Calculated properties

SrAg4 in I4/mmm; DFT (r2SCAN); resistivity times mean free path, ρλ (along c): 16.08 10⁻¹⁶ Ω m²
C15 LaRh2 in Fd-3m; hybrid DFT (HSE06); lowest optical phonon at the zone centre (negative if imaginary): 62.10 cm⁻¹
ordered Mg0.5Zn0.5Se0.25S0.75 in C2; PET-OMat-S (machine-learned potential); energy of mixing from MgZnSe2 and MgZnS2 in the I-42d structure: 4.814 meV/atom
LiZrPdIn in F-43m; PET-OMAD-S (machine-learned potential); volume: 16.9 Å³ per atom
SrZnOTe in P63mc, +0.75% biaxial strain in the (10-10) plane; DFT (r2SCAN); energy relative to the unstrained cell: 0.733 meV/atom; mean in-plane stress, positive in tension: 0.660 GPa
NbCr2C2 in R-3m, under uniaxial strain of +1.5% in the [1-100] direction; DFT (r2SCAN); volume: 10.6 Å³ per atom
φ-AgIn2; r²SCAN+SOC; density of states within about 0.2 eV of the Fermi level: 0.388 states/eV per atom
ordered SnS0.25Se0.5Te0.25 in P2/m; DFT (PBEsol); shear modulus (Hill average): 30.84 GPa; Young's modulus (Hill average): 77.88 GPa; Poisson's ratio (Hill average): 0.263; longitudinal speed of sound in a polycrystal: 3.951 km/s; transverse speed of sound in a polycrystal: 2.242 km/s; elastic Debye temperature: 248.0 K
SrMgAsBr in P4/nmm; hybrid DFT (HSE06); calculated smallest direct gap: 2.406 eV
zinc aluminum selenide (ZnAl2Se4) in P-42m; HSE06+BSE; refractive index at 589 nm with excitons: 2.756
Ca3In2Al in P4/mmm; DFT (LDA); density of states within about 0.2 eV of the Fermi level: 0.504 states/eV per atom
BaMg2P2O8 in R-3; r²SCAN+D4 (remark: without LO-TO splitting); highest zone-center phonon frequency: 1178 cm⁻¹